Calculations on a gallium-on-zinc antisite defect (GaZn) in InGaZnO4 [#10] (Ga and Zn ordered in rows, charge +1, atom: O with 3 Ga at 1.90 to 1.95 Å and 1 Zn at 2.42 Å, 1.9 Å from the defect) with PBEsol ΔSCF on r2SCAN geometries (remark: such values missed their lab check) yield an O 1s XPS chemical shift vs. the equivalent site in the defect-free crystal of 0.75 eV and an O 1s BE shift referenced to the mean over O sites in the pristine host of 1.01 eV.
With PBEsol ΔSCF on HSE06 geometries, we obtain for an O atom (bonded to 1 H at 0.98 Å, 1 Al at 1.92 Å and 1 Zn at 2.07 Å; bonded to the added H; 0.1 Å into the amorphous InGaZn4O7 from the interface) at C on O's site with added H (charge +4; spin moment 1 μB; 1.6 Å into the amorphous InGaZn4O7 from the interface) in a stack of a-Al2O3/a-InGaZn4O7 stack (remark: atoms' shifts narrowly missed their lab check; one small model of the interface; the mean of any spin-split line; includes a wider rearrangement of the stack; a lower structure may be missing) an O 1s core-electron binding energy shift (ΔCEBE), zeroed at the interior average of the amorphous InGaZn4O7 film without the defect of 2.21 eV.